Calculated properties

Cl8 Cs2 Hg2 Pd1 [C2/m, monoclinic] by hybrid DFT (HSE06) → calculated direct band gap 3.43 eV, calculated band gap with SOC 3.35 eV, calculated Eg^dir (with SOC) 3.37 eV
Cd1 Mo1 O6 P1 [P2_1/c, monoclinic] by hybrid DFT (HSE06) → calculated direct band gap 3.18 eV
C19H15FO2 [P-1, triclinic] by hybrid DFT (HSE06) → calculated direct band gap 3.56 eV, calculated band gap with SOC 3.56 eV
RbNaZn2Br6 [C2/c] by hybrid DFT (HSE06) → calculated direct band gap 4.69 eV, calculated band gap with SOC 4.61 eV
LiAg2AsSe4 [I-4] by hybrid DFT (HSE06) → calculated direct band gap 1.33 eV, calculated band gap with SOC 1.29 eV
Tl2PbBe2F8 [R-3m] by hybrid DFT (HSE06) → calculated direct band gap 5.90 eV, calculated band gap with SOC 5.35 eV, calculated Eg^dir (with SOC) 5.56 eV
rubidium germanide [I4_1/acd, tetragonal] by hybrid DFT (HSE06) → calculated direct band gap 1.76 eV, calculated band gap with SOC 1.48 eV
CdZnSn2Sb4 [I-4] by hybrid DFT (HSE06) → calculated direct band gap 0.36 eV, calculated band gap with SOC 0.10 eV, calculated Eg^dir (with SOC) 0.10 eV
Cs2KMg2F7 [I4/mmm] by DFT (r2SCAN) → calculated direct band gap 7.61 eV
Cs1 K1 Po2 [P-6m2, hexagonal] by hybrid DFT (HSE06) → calculated direct band gap 1.09 eV, calculated band gap with SOC 0.09 eV, calculated Eg^dir (with SOC) 0.68 eV
triiron tetraselenide [I4_1, tetragonal] by hybrid DFT (HSE06) → calculated direct band gap 1.28 eV
Tl2US4 [Pbam] by hybrid DFT (HSE06) → calculated direct band gap 1.39 eV, calculated band gap with SOC 0.99 eV, calculated Eg^dir (with SOC) 1.07 eV